Crystal; Symmetry; Method; Result
BaSr2CaTe4; P2/m; r2SCAN meta-GGA; "lattice constant a 8.236 Å; lattice constant b 4.757 Å; lattice constant c 8.242 Å; density 4.707 g/cm³; mean distance to the nearest neighbour 3.335 Å; β of the conventional cell 109.4 °"
SnPb3SSe3; R3m; PET-OMat-S (machine-learned potential); lowest optical phonon at the zone centre (negative if imaginary) 15.31 cm⁻¹